First-principles data

r²SCAN gives rhodium incorporated on the hafnium sublattice in t-hafnium(IV) oxide a nearest-neighbor Rh-O distance (charge state -3) of 2.02 Å and a distance of the Rh atom from the lattice site, charge -3 of 1.16 Å.
ωB97M-V/SMD//B3LYP-D4 predicts that the second saddle point on the aqueous HF₂⁻ cleavage path of the Si-Si bond of SiH(SiH₃)₂-SiH₃ (cluster model of silicon) (4 further explicit waters, etchant at 1 mol/L, associative path; at this point: Si-Si breaks and 2 H transfers) has a Wiberg bond index of the Si–Si bond to the leaving group of 0.07, a partial charge on the central Si from IAO population analysis of 0.70 e and an IAO charge on the leaving Si of -0.06 e.
r2SCAN+rVV10 with PBEsol's Born charges and ε∞ gives anatase-phase TiO₂ with 1 Ti replaced by Sc and 1 O replaced by Cl in a cell of 16 formula units (lowest-energy ordering among those searched, stress-free, space group Pm, ideal anatase axes with a ≤ b, single domain at 0 K, strain fixed) (remark: this method missed its lab check; the cell is polar, so this may be a frozen ferroelectric's response) an orientationally averaged static dielectric constant of 50.8, a static dielectric constant along a of 55.9, a static permittivity εb of 70.5 and a c-axis static κ of 26.0.
rev-vdW-DF2 gives the reaction Ru(CH2CHCHCH2)(PhEt)* → Ru(CH2CHCHCH)(PhEt)* + H* on Ru(0001) precovered with 10.1 H per nm² (1.59 nm² cell, PhEt: ethylbenzene) (remark: this method missed its lab check on clean surfaces' barriers; the search may have missed a lower arrangement of the layer) an Ea,app (from the gas-phase reactant) of -2.20 eV and a ΔΔE_TS (covered − clean, each vs. gas phase) of 0.86 eV.
HISS predicts that Be on Ga's site next to a vacancy of Ga in zinc-blende GaAs in F-43m (net spin 2 μB at charge -2 and 1 μB at charge -3) (remark: the pair isn't bound at some charges; such values missed their lab check) has a ΔE_rel at q = -2, initial geometry q = -3 of 0.23 eV, a Huang–Rhys factor in charge state -2, starting from the geometry of charge state -3 of 18, a ħω_eff, charge state q = -2, along the -2/-3 configuration coordinate of 12 meV, a ΔE_rel at q = -3, initial geometry q = -2 of 0.36 eV, a Huang–Rhys factor in charge state -3, starting from the geometry of charge state -2 of 25 and a ħω_eff, charge state q = -3, along the -2/-3 configuration coordinate of 14 meV.
r2SCAN+rVV10 with HSE06 band edges gives antimony incorporated on the bismuth sublattice in rhombohedral dibismuth tritelluride (chemical potentials referenced to the elemental phases) (remark: not checked against measurements) an E_form (EF at midgap) of 0.35 eV and an equilibrium charge state for a mid-gap Fermi level of 0.00 e.
rev-vdW-DF2 predicts that Al(N(CH3)2)(acac) adsorbed on Al/Cu-terminated η2-CuAl(001) (axes b < c < a) (acac: acetylacetonate) has a d_Al–O of the adsorbed species of 1.84 Å, a longest intra-adsorbate C-O bond length of 1.50 Å, a d_Al–N of the adsorbed species of 1.94 Å and a d_C–N of the adsorbed species of 1.48 Å.
LAK on r2SCAN geometries predicts that an O atom (bonded to 4 Zn; 3.02 Å from the defect) at an O vacancy with one H 3.9 Å away (charge -1; as H on metal; the missing O was bonded to 4 Zn; the metals nearest to the vacant site are Zn at 1.6 Å, Zn at 1.8 Å, Zn at 1.9 Å, Zn at 2.1 Å and Zn at 2.9 Å) in a-Ga-Zn-O (cation ratio Ga:Zn = 1:2) (remark: such values missed their lab check; a learned potential made the glass; it may ionize in a larger cell; metals trap two of the electrons, and in HSE06 such forms are almost never as stable as charge +1; the sign means little, as η is near 1) has a ¹⁷O quadrupole coupling constant (C_Q) of -2.40 MHz.
optB88-vdW on rev-vdW-DF2 geometries predicts that an ordered monolayer of the carboxylic acid C5H10O2 (R-COOH → RCOO* + ½ H2, R = butyl) on bare Pt(111) substrate (2-molecule cell, 4.28 molecules/nm²) (remark: this kind of calculation missed its lab check; such changes were mostly too negative; noisy by about 0.05 eV) has a work function shift relative to the uncoated surface of -1.88 eV.
r2SCAN+rVV10 gives the reaction O-H* + O-Cu(hfac)* → (O)2Cu* + Hhfac (later ligand exchange; following O-H* + Cu(hfac)2 → O-Cu(hfac)* + Hhfac; the grafted Cu is bonded to one O and one OH of the surface) on amorphous SiO₂ with a surface OH concentration of 4.1 per nm² (cell cross-section 1.45 nm² parallel to the surface) (remark: not checked against measurements; may be largely strain; one patch of a glass that a learned potential made) an E_rxn to fully separated products of 1.95 eV, a ΔE(ads. products), pre-desorption reaction energy of 0.97 eV and an E_des of the gaseous product of 0.98 eV.
r²SCAN gives the complex formed by nitrogen incorporated on the oxygen sublattice and a vacant aluminum site in rhombohedral perovskite lanthanum aluminium oxide (q = +2) (remark: such values missed their lab check) an initial-state O 1s BE shift vs. pristine bulk (one atom, 4.4 Å from defect center) of 0.55 eV.
r2SCAN+rVV10 predicts that the etch step *OH + *OH → *O + H2O(g) (H2O forming from OH and a neighbouring OH; once the site has reacted with 2 HBr) on bare (101)-oriented anatase TiO₂ surface (computational cell spanning 1.16 nm² in the surface plane) (remark: the initial surface may have a lower form) has a zero-point energy correction to the activation energy of -0.06 eV and a zero-point vibrational energy correction to the reaction energy, products at infinite separation of -0.06 eV.
HSE06//r2SCAN+rVV10 predicts that the reaction H(surface) + 1/2 F2(g) → F(surface) + 1/2 H2(g) on diamond(111), with one H on each top C atom, after replacing 4.6 H per nm² by F (simulation cell with a 0.88 nm² cross-section parallel to the surface) (remark: r2SCAN+rVV10 missed its lab check on metals) has a mean ΔE_rxn from zero up to this coverage of -2.03 eV.
r²SCAN gives an extra oxygen atom in an interstitial position near the boundary between HfO₂/SiO₂ and the (001) face of Si₀.₅Ge₀.₅ strained to match silicon (6.7 Å into the Si0.5Ge0.5 from interface 1, the upper (001) face of Si0.5Ge0.5 against SiO2, bonded to 2 Si at charge 0) (remark: one site in one model; shallow levels aren't counted) an equilibrium defect charge state across the full band gap of Si₀.₅Ge₀.₅ of 0.00 e.
DD-r2SCAN gives the complex formed by nitrogen incorporated on the carbon sublattice and scandium incorporated on the silicon sublattice in 4H-carborundum (ground-state structure at each charge state q) (remark: not checked against measurements) a defect relaxation volume for q = 0 of 6.4 Å3, a biaxial strain coefficient of the formation energy, (001) plane, tensile strain positive, charge state q = 0 of -239 meV/%, a strain derivative of the defect formation energy for uniaxial stress along [100] (tensile strain positive), charge state 0, minimum over defect orientations of -111 meV/% and a highest slope of formation energy vs. tensile strain among defect orientations, uniaxial stress along [100], charge 0 of -63 meV/%.
r2SCAN+rVV10 predicts that the clean rutile SnO₂(110) surface after O → 2 F exchange at 3.1 O sites per nm² (simulation cell with a 1.29 nm² cross-section parallel to the surface) (remark: sensitive to the slab's thickness) has a Q_Bader (mean) of added F bound to 2 Sn of -0.73 e and a d_F-Sn (avg.), added F bound to 2 Sn of 2.088 Å.
HISS predicts that rhodium incorporated on the gallium sublattice in CuAu-I ordered In₀.₅Ga₀.₅As (net magnetization 1 μB (q = +1), 2 μB (q = 0)) (remark: the spin is unsure; this method missed its lab check) has an ε(1+/0) − Ev of 0.18 eV and an Ec − ε(1+/0) of 0.76 eV.
RPBE on r2SCAN geometries predicts that silver incorporated on the boron sublattice in tantalum diboride in No. 191 (remark: not checked against measurements) has a defect formation energy of dissolved Ag, chemical potentials fixed by bulk Ag and bulk B of 4.70 eV.
HISS gives a normal near-interface Si-Si bond with N introduced at the site in model 3 of the SiO₂/Si(001) stack (depth in Si = 1.6 Å, relative to interface 1) (remark: one site in one model; its rebonding leaves an atom further out short of a bond; not checked against measurements) a N binding energy at fixed charge state q = 0 (free-atom reference, positive = bound) of 5.58 eV and a binding energy relative to an isolated N atom with the Fermi level at the Si conduction band minimum (positive = bound) of 6.00 eV.
HSE gives the complex formed by silicon incorporated on the yttrium sublattice and a vacant oxygen site in cubic yttrium sesquioxide (charge 0, spin 1/2, on the Y site with 6 O at a mean 2.28 Å, about C1 symmetry, nucleus: Y with 5 O at 2.17 to 2.33 Å, 3.95 Å from the atom with the most spin) (remark: this charge is never the stable one) a Voronoi spin population of the atom of 0.075 electrons, a PAW-sphere s spin population of the atom of 0.004 electrons, a p-orbital spin population in the atom's PAW sphere of 0.015 electrons, a d-orbital spin population in the atom's PAW sphere of 0.016 electrons and a Nf↑ − Nf↓ in the atom's PAW sphere of 0.001 electrons.
DFT-LDA predicts that tetragonal (P42/nmc) Hf₀.₅Zr₀.₅O₂:Ba with Ba at a cation-site fraction of 3.12% and compensating V_O at an O-site fraction of 1.56% (epitaxially strained to the (001) plane of the polar phase at 0% biaxial strain, in its own lowest-energy orientation, single Zr₁₆Hf₁₅BaO₆₃ SQS) (remark: the same calculation in r2SCAN+rVV10 missed its lab check; the tetragonal cell is distorted, and is tetragonal only on average) has an energy relative to the polar orthorhombic Pca2_1 film of 48.2 meV per formula unit.
HSE06 on r2SCAN geometries gives amorphous SiOₓ (x = 1.5) containing one interstitial Ir atom (net charge +1, Fermi energy at midgap, cell average over ground-state sites) (remark: not checked against measurements; the glass is a bond-switching model; the glass settled further in some cells) a solution energy with a gas-phase Ir atom as reference of -4.85 eV.
r²SCAN gives 4H-SiC (P63mc) with Mn on 2.78% of the Si sites (1.3×10²¹ cm⁻³) (periodic array of neutral dopants, site beside 4 C (quasi-cubic), at the undoped r2SCAN lattice, second-lowest competing form, moved to the site beside 4 C (hexagonal), site symmetry 3m) (remark: not checked against measurements) a relative energy ΔE with respect to the lowest-energy configuration of site symmetry 3m of 0.65 eV, a mean radius R1 of the first coordination shell of Mn of 1.914 Å, a shortest distance from Mn to an atom in its first coordination shell of 1.910 Å, a maximum Mn–ligand bond length of 1.925 Å, a displacement of the Mn atom from its ideal lattice site of 0.00 Å and a total magnetic moment per dopant of 1 μB.
HSE gives F on O's site next to interstitial H in theta-Al2O3 in C2/m (charge -1, spin 1/2, on the O site with 3 Al at a mean 1.83 Å, about C1 symmetry, nucleus: O with 3 Al at 1.78 to 1.85 Å, 3.37 Å from the atom with the most spin) (remark: this charge is never the stable one) a p-orbital spin population in the atom's PAW sphere of 0.022 electrons.
DFT-LDA predicts that Gd-doped wurtzite GaN with Gd on 33.3% of cation sites ((0001) film, -3% biaxial strain, one Ga₃₂Gd₁₆N₄₈ SQS, lowest-barrier unconstrained switching path found, 48 f.u.) (remark: not checked against measurements) has a transition-state energy for polarization switching, relative to the initial polar state of 53.2 meV per formula unit.
r2SCAN+rVV10 gives Sc/Mo co-substituted Pca2₁ ZrO₂ (Sc on 12.5% of cation sites, Mo on 6.25% of cation sites) (at zero stress, single quasirandom Zr₂₆Sc₄Mo₂O₆₄ supercell without domain walls, tensor axes: 1 long axis, 3 along P (P = 0 in fluorite)) (remark: not checked against measurements) an elastic constant C11 of 309 GPa, an elastic constant C22 of 349 GPa, an elastic constant C33 of 356 GPa, an elastic constant C23 of 110 GPa, an elastic constant C13 of 83 GPa and an elastic constant C12 of 110 GPa.
GGA-PBEsol gives a lone O ad-atom directly on InAs(110), with no layer in between (remark: the same calculation in r2SCAN+rVV10 missed its lab check on barriers; the saddle lies beneath the surface) an Ea for hopping along the fast-diffusion direction of 1.456 eV and a hopping barrier in the direction with the second-lowest diffusion barrier of 1.569 eV.
harmonic transition-state theory on RPBE//rev-vdW-DF2 gives the elementary step SiH₄* → SiH₃* + H* on TaSi₂(101̄2) (Si termination) with CH₃O pre-adsorbed at 7.9 per nm² (1.53 nm² of surface per periodic cell) (remark: the layer has a lower arrangement that the search missed; the surface itself rearranges; counts from the reactant's rearranged layer; the top may be too high, as its layer is in a higher form than the reactant's; the search may have missed a lower arrangement of the layer; may include a further rebuilding of the surface; any barrier to entering the layer is left out) a log10(reaction probability per collision from the gas) at 300 °C, site blocking by the layer ignored of -16.8.
LDA on rescaled PBEsol geometries gives the (775) face of cobalt metal in No. 225 (stepped surface with (111) terraces, unreconstructed) (remark: not checked against measurements) a specific surface energy of 2.90 J/m2. Measurements on Co (Fm-3m) find a mean surface energy of 1.95 J/m² (solid-vapour, near melting point).
RPBE on r2SCAN geometries predicts that vacancy-mediated rhenium diffusion in Nb₄N₃ in No. 139 (substituting for Nb, as a complex with a vacant Nb site) (remark: not checked against measurements) has a binding energy of the solute–vacancy pair (positive values mean binding) of 0.16 eV.
r2SCAN molecular dynamics gives one impact of a neutral 5 eV H atom on one-layer-thick 2D WS₂ (normal incidence, on a line 0.49 Å from S at the top and 1.42 Å from W 1.6 Å below the top, slab at 0 K, depth measured down from the highest host atom, negative above it) (remark: one trajectory, not a mean) a projectile dNN (t = 11.3 fs) of 1.87 Å, a projectile dNN (t = 13.4 fs) of 1.61 Å, a projectile dNN (t = 17.6 fs) of 1.61 Å, a projectile dNN (t = 21.8 fs) of 2.39 Å, a projectile dNN (t = 28 fs) of 2.52 Å and a projectile dNN (t = 32.2 fs) of 3.11 Å.
harmonic transition-state theory on RPBE//rev-vdW-DF2 gives WO₂* dissociation to WO* + O* over O-precovered (12.1 nm⁻²), Si-terminated tetragonal WSi₂(112) (1.24 nm² of surface per periodic cell) (remark: the surface itself rearranges; the layer rearranges into a higher form than its reference, and a lower one may exist; an adsorbed state may be short-lived; may include a further rebuilding of the surface; no saddle, and the path may rise further) a log10(kf/s⁻¹) at 200 °C of -9.8, a log10(kf/s⁻¹) at 300 °C of -5.9 and a log10(kf/s⁻¹) at 400 °C of -3.2.